Computed values

1. H diffusion along the Σ7 (321)[-111] symmetric tilt grain boundary in bcc Mo: r2SCAN (remark: this method missed its lab check) E(substitutional H) − E(most stable H state there) 1.46 eV, energy difference between interstitial H and the most stable state of H there 0.00 eV